Simulation summary

formula; symmetry; system; functional; surface energy [J/m2]
AuLiSb; F-43m; (331) surface plane; DFT (r2SCAN); 0.65
Zr2Hf; P6/mmm; (0001) surface plane; DFT (r2SCAN); 2.10
TbNi12B6; R-3m; (10-11) surface, no spin; DFT (r2SCAN); 2.32
beta-tungsten monoboride; -; (010) surface plane; DFT (r2SCAN); 2.61
SnCs2BrF5; I4mm; (112) surface plane; r2SCAN+rVV10; 0.18
Ga4YLi; P-6m2; (10-13) surface plane; DFT-PBE; 0.91
Nb2SrCN2; P-3m1; (0001) surface plane; DFT-PBE; 1.10
PbFCl-type lanthanum fluorosulfide; -; (001) surface plane; r2SCAN+rVV10; 0.75
Ga2Th; I4_1/amd; (105) surface plane; r2SCAN+rVV10; 1.58
Li2PtBi; F-43m; (111) surface; r2SCAN+rVV10; 0.72
WTa; P4/nmm; (110) surface plane; DFT-PBE; 2.86
AlZrSc2; I4/mmm; (112) surface plane; DFT-PBE; 1.33